{"formula": "orthorhombic BaCd2", "sg": "No. 74", "case": "lanthanum incorporated on the barium sublattice, 1 out of 8", "xc": "DFT (r2SCAN)", "length of lattice vector a [Å]": 5.227, "b lattice parameter [Å]": 8.365, "cell length c [Å]": 8.572, "average of the 16 shortest interatomic distances from the doping site [Å]": 3.775, "ΔV/V (per-atom volumes) [%]": -1.881}
{"formula": "tetragonal spinel GeCu2O4", "case": "chromium incorporated on the copper sublattice, 1 out of 8", "xc": "DFT (r2SCAN)", "length of lattice vector a [Å]": 5.655, "cell length c [Å]": 9.158, "average of the 4 shortest interatomic distances from the doping site [Å]": 1.971, "ΔV/V (per-atom volumes) [%]": -3.557}
{"formula": "cubic Mg2Sc6O", "sg": "No. 225", "case": "lithium incorporated on the magnesium sublattice, 1 out of 8", "xc": "DFT (r2SCAN)", "length of lattice vector a [Å]": 9.087, "average of the 12 shortest interatomic distances from the doping site [Å]": 3.206, "ΔV/V (per-atom volumes) [%]": -0.307}
{"formula": "In2Ga4As3Sb3", "sg": "P31m", "case": "Cd substituting for In, 1 in 6", "xc": "DFT (r2SCAN)", "length of lattice vector a [Å]": 7.371, "cell length c [Å]": 7.022, "average of the 4 shortest interatomic distances from the doping site [Å]": 2.689, "ΔV/V (per-atom volumes) [%]": -0.422}
{"formula": "Sc5NiAg4", "sg": "P4/mmm", "xc": "DFT (r2SCAN)", "length of lattice vector a [Å]": 3.313, "cell length c [Å]": 17.36, "crystal density [g/cm^3]": 6.232, "average distance from each atom to its closest neighbor [Å]": 2.895, "shortest nearest-neighbor distance [Å]": 2.782}
{"formula": "trigonal ZrSn4S4Se6", "sg": "No. 156", "case": "phosphorus incorporated on the selenium sublattice (site 4 of 6), 1 out of 18", "xc": "r2SCAN+D3(BJ)", "length of lattice vector a [Å]": 3.743, "cell length c [Å]": 30.62, "average of the 3 shortest interatomic distances from the doping site [Å]": 2.612, "ΔV/V (per-atom volumes) [%]": -0.312}
{"formula": "tetragonal BaSrTe2", "sg": "No. 123", "xc": "DFT (r2SCAN)", "length of lattice vector a [Å]": 4.880, "cell length c [Å]": 6.900}
{"formula": "tetragonal CaLa5S8", "sg": "No. 82", "xc": "DFT-PBEsol", "length of lattice vector a [Å]": 8.579, "cell length c [Å]": 8.612}
{"formula": "monoclinic MgZn2O3", "sg": "No. 9", "case": "sulfur incorporated on the oxygen sublattice (site 1 of 3), 1 out of 18", "xc": "DFT (r2SCAN)", "length of lattice vector a [Å]": 5.626, "b lattice parameter [Å]": 9.757, "cell length c [Å]": 5.642, "average of the 4 shortest interatomic distances from the doping site [Å]": 2.266, "ΔV/V (per-atom volumes) [%]": 3.119}
{"formula": "monoclinic Sn5Ge4Si3", "sg": "No. 8", "xc": "DFT (r2SCAN)", "length of lattice vector a [Å]": 15.76, "b lattice parameter [Å]": 4.210, "cell length c [Å]": 10.13}
{"formula": "chalcopyrite CuBSe2", "sg": "I-42d", "case": "Bi substituting for Cu, 1 in 10", "xc": "DFT (r2SCAN)", "length of lattice vector a [Å]": 5.439, "cell length c [Å]": 9.467, "average of the 4 shortest interatomic distances from the doping site [Å]": 2.761, "ΔV/V (per-atom volumes) [%]": 3.583}
{"formula": "Sr2Pd2In3", "sg": "C2/m", "xc": "DFT (r2SCAN)", "length of lattice vector a [Å]": 11.20, "b lattice parameter [Å]": 4.481, "cell length c [Å]": 7.929, "crystal density [g/cm^3]": 6.883, "average distance from each atom to its closest neighbor [Å]": 2.866, "β angle of the conventional unit cell [°]": 117.4}
{"formula": "triclinic Zr2TaSe6", "sg": "No. 2", "case": "antimony incorporated on the selenium sublattice (next to 2 Ta and 1 Zr), 1 out of 24", "xc": "r2SCAN+D3(BJ)", "length of lattice vector a [Å]": 3.680, "b lattice parameter [Å]": 7.709, "cell length c [Å]": 8.474, "average of the 3 shortest interatomic distances from the doping site [Å]": 2.807, "ΔV/V (per-atom volumes) [%]": 1.198}
{"formula": "tetragonal Sc4Rh3Cu", "sg": "No. 123", "xc": "DFT (r2SCAN)", "length of lattice vector a [Å]": 3.182, "cell length c [Å]": 13.19, "crystal density [g/cm^3]": 6.867, "average distance from each atom to its closest neighbor [Å]": 2.781, "shortest nearest-neighbor distance [Å]": 2.773}
{"formula": "monoclinic GeGa4Se7", "sg": "No. 7", "case": "antimony incorporated on the selenium sublattice (site 2 of 7), 1 out of 28", "xc": "DFT (r2SCAN)", "length of lattice vector a [Å]": 7.618, "b lattice parameter [Å]": 6.856, "cell length c [Å]": 13.03, "average of the 3 shortest interatomic distances from the doping site [Å]": 2.610, "ΔV/V (per-atom volumes) [%]": 1.046}
{"formula": "triclinic Pb7S3Se2Te2", "sg": "No. 1", "case": "arsenic incorporated on the selenium sublattice (site 2 of 2), 1 out of 4", "xc": "DFT-PBEsol", "length of lattice vector a [Å]": 4.281, "b lattice parameter [Å]": 9.673, "cell length c [Å]": 10.58, "average of the 6 shortest interatomic distances from the doping site [Å]": 2.952, "ΔV/V (per-atom volumes) [%]": -0.863}
{"formula": "trigonal Zr3RhGa5", "sg": "No. 157", "xc": "DFT (r2SCAN)", "length of lattice vector a [Å]": 6.642, "cell length c [Å]": 4.048}
{"formula": "triclinic In2GaScO6", "sg": "No. 1", "xc": "DFT (r2SCAN)", "length of lattice vector a [Å]": 3.273, "b lattice parameter [Å]": 6.673, "cell length c [Å]": 6.302, "crystal density [g/cm^3]": 5.651, "average distance from each atom to its closest neighbor [Å]": 1.973, "mean bond length at the Sc site for 6-fold coordination [Å]": 2.132}
{"formula": "monoclinic Y4PtSe2S", "sg": "No. 10", "xc": "DFT (r2SCAN)", "length of lattice vector a [Å]": 7.088, "b lattice parameter [Å]": 3.984, "cell length c [Å]": 7.128}
{"formula": "orthorhombic Sc3InAl2N6", "sg": "No. 47", "xc": "DFT-PBEsol", "length of lattice vector a [Å]": 3.075, "b lattice parameter [Å]": 4.415, "cell length c [Å]": 9.313}
{"formula": "monoclinic SnGe7Se8", "sg": "No. 6", "xc": "rVV10", "length of lattice vector a [Å]": 8.993, "b lattice parameter [Å]": 3.989, "cell length c [Å]": 11.40}
{"formula": "tetragonal V2MoFe", "sg": "No. 123", "xc": "DFT (r2SCAN)", "length of lattice vector a [Å]": 4.176, "cell length c [Å]": 2.965}
{"formula": "rhombohedral Sr4HfO6", "sg": "No. 167", "xc": "DFT (r2SCAN)", "length of lattice vector a [Å]": 9.926, "cell length c [Å]": 12.12}
{"formula": "monoclinic FrCuAs", "sg": "No. 12", "xc": "DFT (r2SCAN)", "length of lattice vector a [Å]": 14.30, "b lattice parameter [Å]": 4.183, "cell length c [Å]": 6.887, "crystal density [g/cm^3]": 6.141, "average distance from each atom to its closest neighbor [Å]": 2.752, "β angle of the conventional unit cell [°]": 108.4}